First-principles data

In₃La in Pm3̄m, r2SCAN structure by LAK + Boltzmann transport with a constant mean free path (remark: the same calculation in r2SCAN missed its lab check; the mean Hall coefficient's sign depends on the scattering that is assumed) => apparent carrier conc. n_Hall at 295 K (from magnitude of avg. R_H) 8.96 ×10²² cm⁻³, μ_H/λ at 295 K (mean free path λ in nm) 0.562 cm²/(V s)
amorphous indium gallium zinc oxide with an atomic ratio of In:Ga:Zn = 5:1:6, O atom (bonded to 3 In and 1 Zn at 1.92 to 2.33 Å), defect-free, quenched sample 4 by r2SCAN with semicore states (remark: such values missed their lab check; a learned potential made the glass) => ¹⁷O QCC (C_Q) -2.27 MHz
the gas-phase dissociation IrMeF3⁻ → IrF3 + CH3⁻ by ωB97M-V//ωB97X-D3(BJ) (remark: not checked against measurements) => E_diss at 0 K 5.86 eV
TiO₂ in the rutile structure with Al on 1 of the Ti sites and H on 1 of the interstitial sites in 8 formula units, lowest arrangement found, (110) film clamped to the lattice of MoO2, space group P1, the ideal rutile cell's axes a ≤ b by PBEsol (remark: not checked against measurements; undoped rutile TiO2 comes out much too soft; includes local shifts around the defects) => average Ti polar off-centering along a 0.055 angstrom, mean Ti polar displacement along the b axis 0.023 angstrom, mean polar displacement Δ_Ti along c 0.035 angstrom, P_ion (formal charges) 13.7 μC cm⁻²
wurtzite AlN alloyed with Zn and Si at 8.33% and 8.33% of the cation sites, respectively, (0001) film at +1% biaxial strain, one quasi-random Al40Zn4Si4N48 cell, uniform polarization reversal through the layered hexagonal structure by r2SCAN+rVV10 (remark: not checked against measurements) => polarisation switching barrier 383.6 meV per formula unit, energy of the switched state referenced to the as-built state, dopants staying on the same sites 0.8 meV per formula unit, ½ΔP on switching, c-axis component 131.9 μC cm⁻²
(100)-oriented HfF₄ surface, reaction Hf(acnac)* + 3 F* → Hf vacancy + HfF3(acnac)(g) (acnac = 4-iminopent-2-en-2-olate) at a top Hf atom (originally bonded to 6 F), 1.52 nm² cell by RPBE//r2SCAN+rVV10 (remark: not checked against measurements) => energy cost of releasing the etch product from the surface into the gas phase 0.88 eV
MoCl₄* → MoCl₃* + Cl* on Mo(110) precovered with 6.2 O/nm², 1.12 nm² cell by harmonic transition-state theory on rev-vdW-DF2 (remark: this method missed its lab check on clean surfaces' barriers; the layer rearranges into a higher form than its reference, and a lower one may exist; may be too fast, as any rise to the separated fragments isn't counted) => log10 of the probability of reaction per impinging gas molecule at 300 °C, provided the layer does not block it 0.0
formation of the InHCl⁺/Cl⁻ ion pair in electron collisions with free InHCl₂ molecules by r2SCAN-D4//ωB97X-D3(BJ) (remark: not checked against measurements) => thermochemical reaction threshold ΔE(0 K) 7.79 eV